DFT results

Calculations on an O atom (bonded to 2 Ga and 1 Zn at 1.86 to 1.92 Å) in a-InGaZnO4 obtained at a quenching rate of 270 K ps⁻¹ (defect-free, quenched sample 6) with r2SCAN meta-GGA (remark: such values missed their lab check; a learned potential made the glass) yield a nuclear quadrupole coupling constant C_Q of ¹⁷O of 4.47 MHz and an EFG asymmetry parameter η of 0.43.